Calculated properties

Compound & Symmetry & Functional & Shear modulus [GPa] & Young's modulus [GPa] \\
\hline
IrS2 & P-3m1 & r2SCAN & 36 & 91 \\
triclinic Nb2Se9 & P-1, no. 2 & r²SCAN+rVV10 & 12 & 30 \\
tetragonal Sc3CuZn2N & P4/nmm, no. 129 & r2SCAN & 61 & 155 \\
NdTiSbO6 & P-1 & r2SCAN & 55 & 144 \\
Y4Sc3S8 & R-3m & r2SCAN & 57 & 140 \\
monoclinic Ga33O47 & Pm, no. 6 & r2SCAN & 71 & 185 \\
Zr4Nb4Si8Sb4Se3S & P4mm & r2SCAN & 91 & 219 \\
La23CmCu24Bi32 & I-4 & r²SCAN+rVV10 & 47 & 116 \\
rhombohedral LuScN2 & R-3m, no. 166 & r2SCAN & 158 & 375 \\
trigonal Ca5V3O13 & P-3, no. 147 & r²SCAN+U & 27 & 70 \\
tetragonal Ti4RuO2 & I4/mmm, no. 139 & r2SCAN & 127 & 316 \\
triclinic TlIn7Te8Se4 & P1, no. 1 & r²SCAN+rVV10 & 12 & 31 \\